DFT results

DFT-HSE06 run on H as an interstitial at the interface of Ag(110) on GaAs(110), 2.2×10¹⁴ per cm² (remark: another sort of site lies lower; an idealized interface; the same calculation in r2SCAN failed its lab check on Si and Ge) finished: ΔE (main interface site → interstitial site in bulk GaAs) = 1.65 eV, energy change on moving from the main interface site to an interstitial site in the interface = 0.00 eV, energy difference between the Ag-substitutional interface site and the main interface site (former minus latter) = -0.13 eV, ΔE (main interface site → interstitial site in Ag interior) = 0.44 eV
DFT-HSE06 run on C in place of As at the interface of AlAs on GaAs(001), 1.56×10¹⁴ per cm² finished: energy at the As site in bulk GaAs relative to the main interface site = 0.46 eV, energy at the As site in the second atomic layer of AlAs relative to the main interface site = 0.00 eV, energy at the As site in bulk AlAs relative to the main interface site = 0.14 eV
DFT-r2SCAN run on interstitial Cu at the In0.25Ga0.75As/GaAs(001) interface, 1.56 x 10^14 cm^-2 finished: ΔE (main interface site → interstitial site in bulk GaAs) = 0.13 eV, energy change on moving from the main interface site to an interstitial site in the interface = 0.00 eV, ΔE (main interface site → interstitial site in bulk In0.25Ga0.75As) = -0.11 eV
DFT-r2SCAN run on In-doped NiSi(212)/Si(001) interface (In on Si site), 1.69 x 10^14 cm^-2 (remark: the contact is strongly strained; an idealized interface; this method failed its lab check) finished: ΔE vs. main interface site (Si site, Si interior) = 1.31 eV, ΔE (substituting for Si in Si atomic layer 7, with respect to the main interfacial site) = 1.28 eV, site energy when replacing a host atom in the third silicon atomic layer, with the main interface site taken as zero = 0.75 eV, energy on the substitutional site in the first atomic layer of Si relative to the main interface site = 0.00 eV, energy at the Si site in the second atomic layer of NiSi relative to the main interface site = 0.13 eV, energy on the Si site in the third NiSi atomic layer relative to the main interface site = 0.10 eV
DFT-r2SCAN run on interfacial Te_Ge or Te_Si defect in the Ge/Si(111) heterostructure, 1.95 x 10^14 cm^-2 finished: ΔE vs. main interface site (Ge site, Ge interior) = 0.25 eV
DFT-r2SCAN run on interstitial Cl at the In0.5Ga0.5As/InP(001) interface, 1.43 x 10^14 cm^-2 (remark: a nearly equal site gives another shift) finished: ΔE (main interface site → interstitial site in bulk InP) = 0.54 eV, energy change on moving from the main interface site to an interstitial site in the interface = 0.00 eV, ΔE (main interface site → interstitial site in bulk In0.5Ga0.5As) = -0.16 eV
DFT-r2SCAN run on P in place of Si at the interface of NiSi2(111) on Si(111), type B, 1.95×10¹⁴ per cm² (remark: a lone dopant may differ; an idealized interface; this method failed its lab check) finished: ΔE vs. main interface site (Si site, Si interior) = 0.50 eV, energy for Si-site substitution in the sixth atomic plane of Si with respect to the main interfacial site = 0.40 eV, site energy when replacing a host atom in the third silicon atomic layer, with the main interface site taken as zero = 0.25 eV, energy at the substitutional site in the second Si atomic layer relative to the main interface site = 0.09 eV, energy on the substitutional site in the first atomic layer of Si relative to the main interface site = 0.00 eV, energy of the Si-site substitutional defect in the first atomic layer on the NiSi2 side, relative to the primary interface site = 0.15 eV
DFT-HSE06 run on Ga on the shared Ge/Si sublattice at the interface of NiSi0.5Ge0.5(010) with Si0.5Ge0.5(001), 1.62 x 10^14 cm^-2 (remark: an idealized interface; the same calculation in r2SCAN failed its lab check) finished: energy at the Si site in bulk Si0.5Ge0.5 relative to the main interface site = 1.07 eV, energy on the Ge site in the third Si0.5Ge0.5 atomic layer relative to the main interface site = 0.75 eV, energy on the Ge site in the third NiSi0.5Ge0.5 atomic layer relative to the main interface site = 0.00 eV, energy at the Ge site in bulk NiSi0.5Ge0.5 relative to the main interface site = 0.02 eV
DFT-HSE06 run on boron impurity on the Si site at the Si(001)/SiO2 interface, structural model including a dimer, 1.69 x 10^14 cm^-2 (remark: energies inside the insulator are largely the cost of charging the slab; an idealized interface; this method failed its lab check) finished: ΔE vs. main interface site (Si site, Si interior) = 0.18 eV, energy at the substitutional site in the second Si atomic layer relative to the main interface site = 0.00 eV
DFT-HSE06 run on La_Ti at the TiSi(101)/Si(001) interface, 1.69 x 10^14 cm^-2 (remark: another sort of site lies lower; an idealized interface; the same calculation in r2SCAN failed its lab check) finished: energy of the Si-site substitutional defect in the first atomic layer on the TiSi side, relative to the primary interface site = -0.48 eV, energy of the Ti-site substitutional defect in the first atomic layer on the TiSi side, relative to the primary interface site = 0.00 eV, energy at the Ti site in bulk TiSi relative to the main interface site = 1.37 eV
DFT-HSE06 run on interstitial F at the interface between SiO2 and Si(111), modelled as abrupt, 1.95 x 10^14 cm^-2 (remark: another sort of site lies lower; energies inside the insulator are largely the cost of charging the slab; an idealized interface; this method failed its lab check) finished: ΔE (main interface site → interstitial site in Si interior) = 1.20 eV, energy change on moving from the main interface site to an interstitial site in the interface = 0.00 eV, energy difference between the O-substitutional interface site and the main interface site (former minus latter) = -0.80 eV
DFT-r2SCAN run on As-doped TiSi(111)/Si(001) interface (As on Si site), 1.12 x 10^14 cm^-2 (remark: an idealized interface; this method failed its lab check) finished: energy at the Si site in the second atomic layer of TiSi relative to the main interface site = 0.00 eV, energy at the Si site in bulk TiSi relative to the main interface site = 0.63 eV
DFT-r2SCAN run on interstitial Li at the Si0.75Ge0.25/Si(001) interface, 1.69 x 10^14 cm^-2 (remark: the alloy is an ordered stand-in) finished: ΔE (main interface site → interstitial site in Si interior) = 0.06 eV, energy change on moving from the main interface site to an interstitial site in the interface = 0.00 eV, ΔE (main interface site → interstitial site in bulk Si0.75Ge0.25) = -0.01 eV
DFT-HSE06 run on Bi-doped WSi2(110)/Si(001) interface (Bi on Si site), 1.12 x 10^14 cm^-2 (remark: an idealized interface; the same calculation in r2SCAN failed its lab check) finished: ΔE vs. main interface site (Si site, Si interior) = 0.97 eV, site energy when replacing a host atom in the third silicon atomic layer, with the main interface site taken as zero = 0.43 eV, energy at the substitutional site in the second Si atomic layer relative to the main interface site = 0.01 eV, energy on the substitutional site in the first atomic layer of Si relative to the main interface site = 0.00 eV, energy at the Si site in bulk WSi2 relative to the main interface site = 3.65 eV
DFT-HSE06 run on cadmium substituted for gallium or indium at the interface between In0.5Ga0.5P and the GaAs(001) substrate, 1.56 x 10^14 cm^-2 finished: energy at the Ga site in bulk GaAs relative to the main interface site = 0.10 eV, energy at the Ga site in the second atomic layer of GaAs relative to the main interface site = 0.04 eV, energy of the Ga-site substitutional defect in the first atomic layer on the In0.5Ga0.5P side, relative to the primary interface site = 0.00 eV, energy at the Ga site in bulk In0.5Ga0.5P relative to the main interface site = 0.20 eV
DFT-HSE06 run on F in an interstitial site at the interface between NiSi(101) and the Si(111) substrate, 1.95 x 10^14 cm^-2 (remark: another sort of site lies lower; a lone dopant may differ; an idealized interface; the same calculation in r2SCAN failed its lab check) finished: ΔE (main interface site → interstitial site in Si interior) = 1.86 eV, energy change on moving from the main interface site to an interstitial site in the interface = 0.00 eV, energy of the Si-site substitutional defect in the first atomic layer on the NiSi side, relative to the primary interface site = -0.28 eV, ΔE (main interface site → interstitial site in bulk NiSi) = 3.53 eV
DFT-HSE06 run on C in place of Ge or Si at the interface of Si0.5Ge0.5 on Si(110), 1.19×10¹⁴ per cm² (remark: the alloy is an ordered stand-in) finished: ΔE vs. main interface site (Si site, Si interior) = 0.09 eV, energy at the substitutional site in the second Si atomic layer relative to the main interface site = 0.03 eV, energy on the substitutional site in the first atomic layer of Si relative to the main interface site = 0.00 eV, energy at the Ge site in bulk Si0.5Ge0.5 relative to the main interface site = 0.12 eV
DFT-r2SCAN run on N occupying the Si site at the SiO2/Si(111) boundary, abrupt model, 1.95 x 10^14 cm^-2 (remark: another sort of site lies lower; energies inside the oxide are probably several eV too high; an idealized interface; this method failed its lab check) finished: ΔE vs. main interface site (Si site, Si interior) = 1.05 eV, ΔE (main interface site → interstitial site in Si interior) = 0.78 eV, energy for Si-site substitution in the sixth atomic plane of Si with respect to the main interfacial site = 0.97 eV, site energy when replacing a host atom in the third silicon atomic layer, with the main interface site taken as zero = 0.75 eV, energy at the substitutional site in the second Si atomic layer relative to the main interface site = 0.00 eV, energy on the substitutional site in the first atomic layer of Si relative to the main interface site = 1.83 eV
DFT-r2SCAN run on S-doped NiSi(010)/Si(001) interface (S on Si site), 1.69 x 10^14 cm^-2 (remark: a nearly equal site gives another shift; an idealized interface; this method failed its lab check) finished: energy at the Si site in bulk NiSi relative to the main interface site = 1.20 eV
DFT-HSE06 run on S_Si substitutional defect at the Si(110)-SiO2 interface, graded-interface model, 1.59 x 10^14 cm^-2 (remark: another sort of site lies lower; energies inside the oxide are probably several eV too high; a lone dopant may differ; an idealized interface; this method failed its lab check) finished: ΔE vs. main interface site (Si site, Si interior) = 1.49 eV, energy on the substitutional site in the first atomic layer of Si relative to the main interface site = 0.00 eV, energy difference between the O-substitutional interface site and the main interface site (former minus latter) = -1.95 eV, energy at the Si site in bulk SiO2 relative to the main interface site = 7.99 eV
DFT-r2SCAN run on C49-TiSi2(010)/Si0.5Ge0.5(001) interface with Ga substituted for Ge or Si, 1.62 x 10^14 cm^-2 (remark: a nearly equal site gives another shift; an idealized interface; this method failed its lab check) finished: dopant energy at an Si lattice site in layer 1 of C49-TiSi2, with the main interface site as zero = 0.03 eV, ΔE(X_Si, bulk C49-TiSi2), referenced to the main interface site = 0.37 eV
DFT-r2SCAN run on Se in place of Si at the interface of NiSi2(111) on Si(111), type A, 1.95×10¹⁴ per cm² (remark: a lone dopant may differ; an idealized interface; this method failed its lab check) finished: energy at the Si site in bulk NiSi2 relative to the main interface site = 1.21 eV
DFT-r2SCAN run on Al-doped Ti5Si3(10-11)/Si(001) interface (Al on Si site), 1.69 x 10^14 cm^-2 (remark: another sort of site lies lower; a nearly equal site gives another shift; the contact is strongly strained; an idealized interface; this method failed its lab check) finished: energy at the Si site in bulk Ti5Si3 relative to the main interface site = 1.72 eV
DFT-r2SCAN run on C occupying the Si site at the SiO2/Si(110) boundary, abrupt model, 1.59 x 10^14 cm^-2 (remark: energies inside the oxide are probably several eV too high; an idealized interface; this method failed its lab check) finished: energy at the O site in bulk SiO2 relative to the main interface site = 3.45 eV